DFT results

Hf3Te2 (I4/mmm), -1.2% biaxial strain in the (001) plane | r2SCAN+D3(BJ) | density of states within about 0.2 eV of the Fermi level: 0.357 states/eV per atom | energy relative to the unstrained cell: 4.897 meV/atom | mean in-plane stress, positive in tension: -2.883 GPa
tetragonal Ta-Nb-Ru-Co compound TaNbRu3Co3 (P-4m2) | rVV10 | density of states within about 0.2 eV of the Fermi level: 1.114 states/eV per atom
tetragonal Zr-Pd compound Zr3Pd5 (P4/mmm), +2.25% uniaxial strain along [110], other dimensions held | PBEsol | density of states within about 0.2 eV of the Fermi level: 0.543 states/eV per atom | energy relative to the unstrained cell: 7.089 meV/atom | uniaxial stress, positive in tension: 5.782 GPa
tetragonal Ga3PBi2 (P4/mmm) | LDA | density of states within about 0.2 eV of the Fermi level: 0.461 states/eV per atom
tetragonal Sc-Pt-Co compound ScPtCo2 (P4/mmm) | HSE06 | density of states within about 0.2 eV of the Fermi level: 0.246 states/eV per atom | spin polarisation near the Fermi level: -34.22 % | shear modulus (Hill average): 61.49 GPa | Young's modulus (Hill average): 160.2 GPa | elastic constant C11: 208.2 GPa | elastic constant C12: 167.3 GPa
trigonal TiNiB (titanium nickel boride) (P-3m1), on the lattice of TiAuB | LDA | density of states within about 0.2 eV of the Fermi level: 0.707 states/eV per atom
AgCuCoSn (Pmmm), +1.5% shear strain between [010] and [100] | optB88-vdW | density of states within about 0.2 eV of the Fermi level: 0.730 states/eV per atom | mean Fermi velocity: 3.313 10⁵ m/s | energy relative to the unstrained cell: 0.917 meV/atom | shear stress: 1.223 GPa
tetragonal SnFeTh2N2As2 (P-4m2) | rSCAN | density of states within about 0.2 eV of the Fermi level: 0.199 states/eV per atom | spin polarisation near the Fermi level: -52.32 % | largest spin moment on one atom: 2.877 μB